DFT results

| compound | space group | method | result |
|---|---|---|---|
| NiCo2Se4 | Fd-3m, No. 227 | r²SCAN | unscreened plasma energy of the conduction electrons 2.43 eV; first (lowest) plasmon energy 21.03 eV; solar absorptivity of the opaque material 48 %; visible transmittance T_vis at a film thickness of 10 nm 26 %; mean imaginary part of the interband dielectric function from 800 to 2500 nm 24 |
| Zr3N | Cmme, No. 67 | r²SCAN | electric field gradient (EFG) Vzz at nitrogen nuclei 0.14 ×10²¹ V/m²; EFG asymmetry parameter η at the N site 0.44; magnitude of CQ(N) 0.069 MHz; highest pure quadrupole resonance frequency of nitrogen 0.059 MHz |
| NiCu4Au2 | I4/mmm | r²SCAN | product of resistivity and electron mean free path along the least favourable axis 10.7 ×10⁻¹⁶ Ω m² |
| SrOsO4 | Pbcm, No. 57 | r²SCAN | intraband plasma frequency 0.52 eV; rms band velocity at the Fermi level 0.97 ×10⁵ m/s; ρλ 201 ×10⁻¹⁶ Ω m²; minimum plasma energy ħω_p 0.43 eV; maximum plasma frequency 0.57 eV; ρλ along the most favorable axis 176 ×10⁻¹⁶ Ω m² |
| La3Cu2CoO9 | P-3m1, No. 164 | r²SCAN+U | calculated band-gap energy 0.0 eV |
| Au4Zn2AlSn | R-3m, No. 166 | r²SCAN | DOS at EF 0.31 per eV per atom |
| Al3RhS6 | R-3, No. 148 | r²SCAN | elastic tensor component C11 178 GPa; elastic tensor component C12 50.3 GPa; elastic tensor component C13 50.7 GPa; elastic tensor component C33 134 GPa; elastic tensor component C44 51.2 GPa; elastic tensor component C14 -0.1 GPa |
| Sr2TiVO6 | C2/m, No. 12 | HSE06 | calculated Eg^dir 1.90 eV |